DFT results

GGA-PBEsol run on FeBi2O6 (P42/mnm, no. 136), Si_Bi center, on 1 of 8 sublattice sites (remark: doubtful) finished: substitution energy = -3.9 eV
GGA-PBEsol run on beta-Ti3Au (Pm-3n, no. 223), Co_Ti center, on 1 of 24 sublattice sites finished: substitution energy = 0.3 eV
HSE06 run on Ca2IrAgC (P4/mmm, no. 123), Pt_Ag center, on 1 of 6 sublattice sites finished: substitution energy = -0.7 eV
MS0 run on KTaO3 (Pm-3m, no. 221), Ge_Ta center, on 1 of 7 sublattice sites (remark: doubtful: it includes the strain energy of another functional's geometry) finished: substitution energy = 6.9 eV
MACE-MPA-0 (machine-learned potential) run on Ta2Nb4CN5 (P-6m2), P substituting for N (site 1 of 3), 1 in 20 finished: substitution energy = 2.5 eV
MS0 run on CaAlSi (I41md, no. 109), Ge_Si center, on 1 of 10 sublattice sites (remark: doubtful: it includes the strain energy of another functional's geometry) finished: substitution energy = -0.3 eV
r²SCAN run on Ga8P3As2Sb3 (P3m1, no. 156), Sn_Ga center (next to 1 P and 3 Sb), on 1 of 24 sublattice sites finished: substitution energy = 1.5 eV
r²SCAN run on Ti3Pd5 (P4/mmm, no. 123), Cd_Pd center (next to 2 Pd and 8 Ti), on 1 of 20 sublattice sites finished: substitution energy = 1.1 eV